Computed values

## amorphous InGaZnO4, O atom (bonded to 3 In and 1 Ga; 3.26 Å from the defect) at an O vacancy holding one H (charge +1; as H on metal; the missing O was bonded to 1 In, 2 Ga and 1 Zn; nearest metals Ga at 1.9 Å, Zn at 2.1 Å, In at 2.3 Å, Ga at 2.5 Å and Ga at 2.9 Å)
HSE06 on r²SCAN geometries results
remark: such values missed their lab check; a learned potential made the glass
quadrupole coupling C_Q of ¹⁷O: 2.41 MHz